| compound | symmetry | case | theory | remark | result |
|---|---|---|---|---|---|
| hexagonal Pt2PbGe2 (platinum lead germanide) | #194 | - | BEEF-vdW | - | volume 21 Å^3/atom |
| trigonal Al3As4In3P2 | #156 | - | r²SCAN | - | volume 25 Å^3/atom |
| Ni8As2P | C2/m | +0.8% biaxial strain in the (001) plane | HSE06 | - | average DOS within approximately ±0.4 eV of the Fermi level 0.312 states/eV per atom |
| hexagonal Sr-Ag-Al compound SrAg2Al3 | #191 | - | WC | - | average DOS within approximately ±0.2 eV of the Fermi level 0.277 states/eV per atom |
| BaScRhO6 | P-31c | -2% biaxial strain in the (0001) plane | r²SCAN | - | strain perpendicular to the (0001) plane 2.570 % |
| tetragonal Nb-Co-Al compound NbCo2Al3 | #123 | - | SevenNet-0 (machine-learned potential) | - | lowest q = 0 optical phonon frequency ν_opt (minus sign if imaginary) 89.73 cm^-1 |
| MoReS4 (molybdenum rhenium sulfide) | - | 2D sheet | PBEsol | - | vacuum work function 4.5 eV |
| orthorhombic Sc8Mn3SnN2 (scandium manganese tin nitride) | #38 | - | HISS | - | net magnetization 0.6 μB/atom |
| monoclinic Ca2AgGe2 (calcium silver germanide) | #12 | - | PBEsol | - | volume 22 Å^3/atom |
| monoclinic InNa4S8ScY2 | #12 | in the Na4Y2ScInSe8 lattice | PBEsol | - | effective mass of electrons 0.27 m_e |
| cubic LiAg3HfTe4 (lithium silver hafnium telluride) | #215 | - | PET-MAD-S 1.6 (machine-learned potential) | - | K0 30 GPa |
| tetragonal BaLaTi2O5 (barium lanthanum titanium oxide) | #123 | - | WC | doubtful: it includes the strain energy of another functional's geometry | ΔHf -3.2 eV atom⁻¹ |